Computed values

crystal	symmetry	case	functional	remark	result
ZrTi5	P-62m	(10-10) surface, 17.7 Å film	PET-OMAD-S (machine-learned potential)	-	surface energy γ 2.07 J/m^2
Ti2In5	P4/mbm	(100) surface, 5.0 Å film	HSE06	-	E_vac − EF 3.94 eV
Sc2Co2Zn	Immm	-	MGGAC	-	density of states N(E) averaged over approximately EF ± 0.2 eV 0.628 states/eV per atom
Ni5As	C2/m	Zn_As center, 1 in 6	r²SCAN+rVV10	doubtful: it includes the strain energy of another functional's geometry	substitution energy 0.04 eV
LaAg9Zn3	P-1	Cd_Ag center (10-fold site), 1 in 18	r²SCAN	-	substitution energy -0.04 eV
LiTlCl4	C2/m	-	r²SCAN+D4	-	CBM effective mass 0.54 m_0
LiTl2SbCl6	C2/m	Ge substituting for Sb, 1 in 4	r²SCAN+rVV10	-	net spin magnetisation per cell 1 μ_B; largest on-site spin moment 0.285 μ_B
Rh2ZnB	P21/m	neutral V_Zn center, 32-atom cell	r²SCAN+SOC	-	density of states N(E) averaged over approximately EF ± 0.4 eV 0.410 states/eV per atom
Ti2Ru	I4/mmm	-	r²SCAN	-	V/N 15.2 Å³/atom
ZrRhAs	F-43m	-	PBEsol	-	compression modulus 163 GPa
TaSi3Ge4	P-43m	-	r²SCAN	-	volumetric mass density 5.102 g/cm3; mean nearest-neighbour distance 2.439 Å; unit cell dimension a 5.655 Å; average distance between Si and its 4 nearest neighbours 2.428 Å; average distance between Ta and its 4 nearest neighbours 2.514 Å
Zr7TiCo2Ag6	I4mm	-	PBEsol	-	density of states N(E) averaged over approximately EF ± 0.4 eV 1.020 states/eV per atom; spin polarization P close to the Fermi level 1.21 %; largest on-site spin moment 0.632 μ_B; ΔH_mix relative to Ti4CoAg3 (P4/mmm) and Zr4CoAg3 (P4/mmm) -5.155 meV per atom
WAlO4	C2/m	vanadium at the tungsten position, 1 in 6	r²SCAN+D3(BJ)-ATM	doubtful: it includes the strain energy of another functional's geometry	substitution energy -0.90 eV
RuRhAlSi	F-43m	(110) surface, 6.2 Å film	HSE06	-	density of states N(E) averaged over approximately EF ± 0.2 eV 0.342 states/eV per atom
BaPt4Al4	-	(101)-oriented slab, about 8 Å thick (on the ordered crystal's own axes)	r²SCAN	doubtful	density of states N(E) averaged over approximately EF ± 0.2 eV 0.393 states/eV per atom
orthorhombic perovskite SrMoO3	Imma	-	PBEsol	-	density of states N(E) averaged over approximately EF ± 0.4 eV 0.369 states/eV per atom
Pt3Ag2	R-3m	(0001) surface, 11.7 Å film	HSE06	doubtful	E_vac − EF 5.95 eV
YPd2Au8	C2/m	(100) surface, 7.2 Å film	PBEsol	doubtful	density of states N(E) averaged over approximately EF ± 0.2 eV 0.434 states/eV per atom
CdGa4O7	C2/c	neutral V_Ga center (site 2 of 2), 24-atom cell	evGW0@r²SCAN	-	calculated maximum bandgap in the neighbourhood of the Fermi energy 3.041 eV; calculated HOMO-LUMO energy gap ΔEHL 3.041 eV
Pb2Se5	P1	neutral Pb_i center, 35-atom cell	PBEsol	-	density of states N(E) averaged over approximately EF ± 0.4 eV 0.163 states/eV per atom
Mg3Y4Ir	P4/mmm	neutral Y_Ir center, 32-atom cell, from the pure elements	HSE06	doubtful: it includes the strain energy of another functional's geometry	E_f 2.96 eV
Ca2PdNi3As4	P-4m2	-	r²SCAN	-	unit cell dimension a 4.178 Å; lattice parameter c 9.642 Å
SeS	P1	Sb_Se center (site 1 of 3), 1 in 12	r²SCAN+D3(BJ)	-	largest on-site spin moment 0.315 μ_B
KSrSb	P63/mmc	-	HSE06	-	calculated lowest direct band-gap energy E_dir 1.071 eV; mh* (harmonic average over directions) 0.179 m_0
Mg2Pt3Si	R-3m	neutral Mg vacancy, 24-atom cell	r²SCAN	-	density of states N(E) averaged over approximately EF ± 0.4 eV 0.264 states/eV per atom
YZr2Zn9	C2/m	Na_Zr center, 1 in 6	GAM	-	density of states N(E) averaged over approximately EF ± 0.4 eV 0.572 states/eV per atom
Sc2CoAl4Ge2	I4/mmm	(100) surface, 8.0 Å film	HSE06	doubtful: it includes the strain energy of another functional's geometry	surface energy γ 1.56 J/m^2
Fe3Pt4PdNi4	Pm	neutral V_Ni center (next to 4 Fe, 2 Ni, 2 Pd and 4 Pt), 24-atom cell	PBEsol	-	density of states N(E) averaged over approximately EF ± 0.4 eV 0.934 states/eV per atom; spin polarization P close to the Fermi level -48.14 %; net spin magnetisation per cell 27.03 μ_B; largest on-site spin moment 3.163 μ_B
GaAl2As2Sb	Imm2	(010) surface, 12.4 Å film	HSE06	-	surface energy γ 0.82 J/m^2
La8P3NS3	R-3m	Cl_S center, 1 in 6	r²SCAN	-	density of states N(E) averaged over approximately EF ± 0.4 eV 0.602 states/eV per atom
CaMgCu	P-62m	(10-10) surface, 13.0 Å film	r²SCAN+D3(BJ)-ATM	doubtful	density of states N(E) averaged over approximately EF ± 0.2 eV 0.609 states/eV per atom
VSn	P6/mmm	(10-11) surface, 7.6 Å film	SCAN+rVV10	doubtful: the average over energy may be far from the value at the Fermi level itself, and can even change the other way	density of states N(E) averaged over approximately EF ± 0.2 eV 0.847 states/eV per atom